Calculated properties

Calculations on Mn<sub>2</sub>RhZn (F-43m, #216) with DFT-r2SCAN yield an interband ε2 (0.5 eV) of 42, an interband ε2 (0.75 eV) of 42, an interband ε2 (1 eV) of 31, an interband ε2 (1.25 eV) of 27, an interband ε2 (1.5 eV) of 25 and an interband ε2 (2 eV) of 21.